Computed values

GW (G0W0 from PBE) predicts that a slab cut parallel to the (010) plane of IrAsTe (approx. thickness 12 Å, Se instead of the outermost Te) has a theoretical energy gap of 1.28 eV.
DFT-PBEsol gives Sc2NbB6 in P6/mmm, #191 a mean density of states in a window of roughly ±0.4 eV centred on E_F of 0.177 states/eV per atom, a Voigt–Reuss–Hill shear modulus of 245.9 GPa, an E_VRH of 548.9 GPa, a C11 of 598.9 GPa, a C12 of 50.21 GPa and a C13 of 103.6 GPa.
DFT (LDA) predicts that Ga substituting for Mo in TaWMo2Se8 in Imm2 (1 in 4) (remark: doubtful: the cells may differ in a second way, such as a distortion that only some of them made, so their differences needn't come from the stated change) has a mean density of states in a window of roughly ±0.4 eV centred on E_F of 0.490 states/eV per atom.
DFT (LDA) predicts that Ag4Cd2SiGeS8 in Pm, #6 has a directionally averaged hole effective mass (harmonic mean) of 0.462 m_0 and a mixing enthalpy with respect to Pmn21 Ag2CdSiS4 and Pmn21 Ag2CdGeS4 of 0.588 meV atom⁻¹.
SCAN+rVV10 predicts that PtPd4Ag4 in I4/mmm, #139 has a mean density of states in a window of roughly ±0.4 eV centred on E_F of 0.603 states/eV per atom.
LDA+U predicts that a neutral vacancy on the Ba sublattice (V_{Ba}) (9-fold site) in Ba3Ti2O6 in I4/mmm, #139 (44 atoms/cell) has a mean density of states in a window of roughly ±0.4 eV centred on E_F of 0.311 states/eV per atom.
DFT-PBEsol gives In3GaAl4N2P6 in Cm a volume per atom of 19.8 A^3/atom.
DFT-r2SCAN predicts that a W-for-Zn substitution (W_{Zn}) in chalcopyrite zinc tin arsenide in I-42d, #122 (doped with 25% tungsten) has an a-axis length of 5.908 Å, a lattice parameter c of 11.85 Å, an average of the 4 shortest interatomic distances from the doping site of 2.412 Å and a volume change per atom of 2.255 %.
r²SCAN+D3(BJ)-ATM gives the orthorhombic lanthanum disulfide (100) surface (slab thickness = 12.1 Å) an E_surf of 1.16 J m⁻².
DFT-PBEsol gives the Ca2MgO3 (001) surface in Immm, #71 (slab thickness = 9.8 Å) a theoretical energy gap of 2.19 eV.
SG4 predicts that the RaGaAs (11-20) surface in P3m1, #156 (slab thickness = 13.1 Å) has an electron affinity (EA) of 2.68 eV.
DFT (LDA) gives Sr2CaPdAl3Ge2 in Amm2, #38 a mean density of states in a window of roughly ±0.4 eV centred on E_F of 0.407 states/eV per atom and a mixing enthalpy with respect to P-62m Ca3PdAl3Ge2 and P-62m Sr3PdAl3Ge2 of 4.471 meV atom⁻¹.
DFT-PBEsol gives Ag3Cd2BiO6 in C2/m, #12 a mean density of states in a window of roughly ±0.4 eV centred on E_F of 0.243 states/eV per atom, a Voigt–Reuss–Hill shear modulus of 21.52 GPa, an E_VRH of 60.29 GPa, a VRH Poisson's ratio of 0.401, a longitudinal sound velocity v_l (polycrystalline) of 4.133 km s⁻¹ and a v_t (polycrystal) of 1.683 km s⁻¹.
DFT-HSE06 predicts that a neutral Cr vacancy in Zr2Ti2CrN5 in I4/mmm (50-atom cell) has a mean density of states in a window of roughly ±0.4 eV centred on E_F of 0.245 states/eV per atom, a spin polarization ratio near the Fermi energy of -6.83 %, a total spin magnetic moment of the cell of 11.15 Bohr magnetons and a maximum spin magnetic moment on a single atom of 2.523 Bohr magnetons.
r²SCAN+D3(BJ) predicts that neutral interstitial Li (Li_{i}) in TiP2S6 in R3, #146 (36 atoms/cell) has a total spin magnetic moment of the cell of 1 Bohr magnetons and a maximum spin magnetic moment on a single atom of 0.276 Bohr magnetons.
rMS-RPBEl predicts that Zr2Ti2PdAu in I-4m2, #119 has a theoretical energy gap of 0.00 eV.